Simulation summary

Calculations on Pu₂Br₄F (space group R3̄m) with r²SCAN+U yield a number of electrons in occupied 6d states per Pu atom of 1.0, a normalized first moment of the occupied Pu 6d projected density of states about EF of -5.36 eV, a number of electrons in occupied 5f states per Pu atom of 5.6, a normalized first moment of the occupied Pu 5f projected density of states about EF of -1.40 eV, a number of electrons in occupied 4p states per Br atom of 5.3 and a normalized first moment of the occupied Br 4p projected density of states about EF of -4.58 eV.